When an added Rh atom in a-TiO<sub>2</sub> (q = +3, mean over supercells) is calculated with HSE06 on r²SCAN geometries (remark: not checked against measurements; a learned potential made the glass), the barrier to diffuse 10 Å from its lowest-energy site is 3.39 eV.
We ran DD-PBE0 on r²SCAN geometries on an extra Mn atom in organosilicate glass (SiCOH) with CH<sub>2</sub> as a quarter of its bridges (q = +1, mean over supercells) (remark: not checked against measurements; the glass is a bond-switching model; a lower path may be missing) and found that its barrier to diffuse 10 Å from its lowest-energy site is 0.94 eV.